Calculated properties

ordered GeS<sub>0.8</sub>Se<sub>1.2</sub> in P-3m1, biaxially strained by +3.6% in the (0001) plane, cell otherwise fixed by vdW-DF-C09 → D(E) averaged from about 0.4 eV below to about 0.4 eV above E<sub>F</sub> 0.287 states/eV per atom, strain-induced change in total energy 25.74 meV/atom, mean in-plane normal stress in the tension-positive convention 4.947 GPa
Al<sub>3</sub>B<sub>5</sub>N<sub>4</sub>P<sub>4</sub> in Cm, -4.5% uniaxial deformation along [100] by PBE+D3(BJ) → D(E) averaged from about 0.4 eV below to about 0.4 eV above E<sub>F</sub> 0.147 states/eV per atom, strain-induced change in total energy 10.63 meV/atom, tension-positive uniaxial stress -6.260 GPa
HgInPt in P3m1, P3m1-type order, 33% pairs of dissimilar atoms by r2SCAN → D(E) averaged from about 0.4 eV below to about 0.4 eV above E<sub>F</sub> 0.364 states/eV per atom, ΔE relative to the P3m1 ordered structure (67% unlike pairs) -14.65 meV/atom
CSi<sub>2</sub> in P3m1 by PBEsol → D(E) averaged from about 0.4 eV below to about 0.4 eV above E<sub>F</sub> 0.153 states/eV per atom
Al<sub>4</sub>Cu<sub>15</sub> in P4/mmm by PBE → D(E) averaged from about 0.4 eV below to about 0.4 eV above E<sub>F</sub> 0.319 states/eV per atom
Tl-2201 (Ba<sub>2</sub>CuO<sub>6</sub>Tl<sub>2</sub>) in I4/mmm, +3% (100) biaxial strain by SCAN → D(E) averaged from about 0.4 eV below to about 0.4 eV above E<sub>F</sub> 0.108 states/eV per atom
Mo<sub>2</sub>O<sub>8</sub>VW in Pmmm by r2SCAN → D(E) averaged from about 0.4 eV below to about 0.4 eV above E<sub>F</sub> 0.389 states/eV per atom, spin polarization near E<sub>F</sub> 22.02 %
Al<sub>11</sub>Ti<sub>3</sub>W<sub>2</sub> in P4mm, uniaxially strained by -2.4% along [110], zero transverse strain by PBE → D(E) averaged from about 0.4 eV below to about 0.4 eV above E<sub>F</sub> 0.382 states/eV per atom
TiRuIr2O8 in Cmm2 by PBE → D(E) averaged from about 0.4 eV below to about 0.4 eV above E<sub>F</sub> 0.499 states/eV per atom
MoNb<sub>3</sub>Se<sub>8</sub> in Pmm2, +3% (010) biaxial strain by rev-vdW-DF2 (remark: doubtful: the k-mesh, or the interpolation on it, may be too coarse) → D(E) averaged from about 0.4 eV below to about 0.4 eV above E<sub>F</sub> 0.631 states/eV per atom
Al<sub>4</sub>CHf<sub>8</sub>N<sub>3</sub> in P-3m1 by r2SCAN → D(E) averaged from about 0.4 eV below to about 0.4 eV above E<sub>F</sub> 0.324 states/eV per atom
Ir<sub>3</sub>O<sub>8</sub>Rh in Cmmm, +2% (001) biaxial strain by MS2 → D(E) averaged from about 0.4 eV below to about 0.4 eV above E<sub>F</sub> 0.476 states/eV per atom
Al<sub>13</sub>CdCo<sub>2</sub> in Amm2, +1% (001) biaxial strain by PBE → D(E) averaged from about 0.4 eV below to about 0.4 eV above E<sub>F</sub> 0.452 states/eV per atom, strain-induced change in total energy 1.638 meV/atom, mean in-plane normal stress in the tension-positive convention 1.271 GPa
Al<sub>3</sub>As<sub>5</sub>Ga<sub>3</sub>N in Pm, -2.4% uniaxial deformation along [001] by PBEsol → D(E) averaged from about 0.4 eV below to about 0.4 eV above E<sub>F</sub> 0.037 states/eV per atom, strain-induced change in total energy 4.748 meV/atom, tension-positive uniaxial stress -3.158 GPa
ordered Sn<sub>0.5</sub>Si<sub>4.5</sub>C in Cm, -2% uniaxial deformation along [010] by LDA → D(E) averaged from about 0.4 eV below to about 0.4 eV above E<sub>F</sub> 0.149 states/eV per atom, tension-positive uniaxial stress -2.613 GPa
AlC<sub>2</sub>V in P3m1 by PBEsol (remark: doubtful: the average over energy may be far from the value at the Fermi level itself, and can even change the other way) → D(E) averaged from about 0.4 eV below to about 0.4 eV above E<sub>F</sub> 0.358 states/eV per atom, spin polarization near E<sub>F</sub> 10.09 %